First-principles data

[r²SCAN+rVV10] Rb3CeAc2Te6 (C2/m): Ce local moment = 1.05 Bohr magnetons
[r2SCAN meta-GGA] NaMnC3N3 (R-3): per-atom electron population of the occupied Mn(3d) states = 5.5, centroid of the occupied Mn 3d PDOS (E_VBM = 0) = -2.31 eV, per-atom electron population of the occupied C(2p) states = 2.4, centroid of the occupied C 2p PDOS (E_VBM = 0) = -4.66 eV, per-atom electron population of the occupied N(2p) states = 3.8, centroid of the occupied N 2p PDOS (E_VBM = 0) = -4.66 eV
[r2SCAN meta-GGA] Ni4ZrSc2Si4 (Immm): per-atom electron population of the occupied Sc(3d) states = 2.0, Sc 3d-band center vs. EF (occupied states) = -2.40 eV, per-atom electron population of the occupied Zr(4d) states = 3.2, Zr 4d-band center vs. EF (occupied states) = -2.42 eV, per-atom electron population of the occupied Ni(3d) states = 8.9, Ni 3d-band center vs. EF (occupied states) = -2.31 eV
[r2SCAN meta-GGA] CuYAs2 (P4/nmm): avg. Bader charge (Y) = 1.76 e, avg. Bader charge (Cu) = 0.11 e, avg. Bader charge (As) = -0.93 e
[r²SCAN shifted to the HSE06 gap] LiAgAl2Se4 (I-4): direct absorption onset at α = 1 μm⁻¹ = 3.29 eV, calculated absorption threshold measured from the band-gap energy = 0.15 eV, direct absorption onset at α = 10 μm⁻¹ = 4.14 eV, absorption coefficient at 589 nm from direct transitions = 0.00 per μm, ideal solar cell efficiency for a 0.5 μm thick absorber with direct absorption only = 2.3 %
[r2SCAN meta-GGA] thallium(I) nitrite (P3_121): effective mass of electrons in the (001) plane = 0.94 m₀, effective mass of electrons along the crystallographic c axis = 2.1 m₀
[r2SCAN meta-GGA] Zn2CoZr (Cmcm): total magnetic moment per atom = 0.00 μB per atom
[r2SCAN meta-GGA] Cu3FeS4 (P-43m): cell volume per atom = 18.9 Å³/atom